orthorhombic Hf6Nb2MoIn3 [Cmmm] by DFT-PBEsol -> D(E) averaged from about 0.4 eV below to about 0.4 eV above E_F 0.808 states/eV per atom, G_VRH 56.32 GPa, Hill-averaged Young's modulus 146.7 GPa, ν_H 0.302, longitudinal acoustic velocity (polycrystalline average) 4.111 km/s, polycrystalline transverse sound velocity 2.189 km/s